| Crystal | Space group | Method | Longitudinal acoustic velocity (polycrystalline average) [km s⁻¹] | Aggregate shear-wave velocity V_S [km s⁻¹] | Θ_D (elastic) [K] |
|---|---|---|---|---|---|
| SrAuBi | F-43m | SevenNet-l3i5 (machine-learned potential) | 2.413 | 0.674 | 72.92 |
| Ir5Cr | Cmmm | PBEsol | 5.746 | 3.398 | 469.2 |